hydrogen interstitial (H_i) in low-density amorphous InGaZnO4, density 5.24 g/cc, average over sites / DD-PBE0 (remark: a learned potential made the glass; not checked against measurements; in r2SCAN it would probably ionise first at some sites) / ΔE‡ of the lowest-barrier H hop among metals, defect charge -1 0.74 eV